Simulation summary

We ran DFT (r2SCAN) on Sr2In (Cmcm) and found that its ΔHf is -0.34 eV atom⁻¹.
When Ti2Fe3Ge2 (R3m) is calculated with DFT (r2SCAN), the ΔHf is -0.25 eV atom⁻¹.
We ran hybrid DFT (HSE06) on Cu2Y2Sr2O7 (Ima2, #46) and found that its calculated VBM–CBM gap is 2.88 eV.
We ran hybrid DFT (HSE06) on V3MnO9 (C2/c, #15) and found that its calculated minimum direct band gap is 2.66 eV.
We ran r²SCAN + spin-orbit coupling on Li2CeHgSe4 (P2/m) and found that its valence-band spin splitting is 0.00 meV, its linear spin-splitting coefficient for holes is 0.00 eV Å, its spin-orbit-induced spin splitting in the conduction band is 0.00 meV and its conduction band spin splitting parameter αc is 0.00 eV Å.
When Zn4LaCa3 (P4/mmm, #123) is calculated with DFT (r2SCAN), the absolute value of eQV_zz/h at the zinc nucleus is 0.678 MHz and the Zn NQR frequency ν_NQR (highest line) is 0.189 MHz.
We ran DFT (r2SCAN) on SrCaZn2 (Amm2) and found that its orbital-resolved DOS at EF for Sr 4d (eV⁻¹ per Sr atom) is 1.02, its orbital-resolved DOS at EF for Ca 3d (eV⁻¹ per Ca atom) is 0.68 and its orbital-resolved DOS at EF for Zn 3d (eV⁻¹ per Zn atom) is 0.006.
We ran DFT (r2SCAN) on Bi4AgF13 (I-4, #82) and found that its modulus of rigidity is 27.7 GPa, its tensile modulus is 70.6 GPa, its Poisson's ratio σ is 0.28, its calculated density is 7.91 g/cm3, its bulk modulus is 52.5 GPa and its elastic anisotropy (universal index) is 0.09.
When C20H16CoN6O10 (P-1, #2) is calculated with r²SCAN+rVV10, the Weiss temperature is -0.37 K.
When InMo3Se3 (P63/m) is calculated with r²SCAN+rVV10, the average net Bader charge per In atom is 0.68 e, the average net Bader charge per Mo atom is 0.64 e and the average net Bader charge per Se atom is -0.86 e.
We ran r²SCAN+rVV10 on MoWSe2S2 (P-3m1, #164) and found that its average net Bader charge per W atom is 1.48 e, its average net Bader charge per Mo atom is 1.03 e, its average net Bader charge per Se atom is -0.51 e and its average net Bader charge per S atom is -0.74 e.
We ran r²SCAN+rVV10 on ScPS4 (P-1) and found that its C44 is 6.9 GPa, its C55 is 10.3 GPa, its C66 is 20.4 GPa, its C14 is 1.6 GPa, its C15 is -4.8 GPa and its C16 is -19.7 GPa.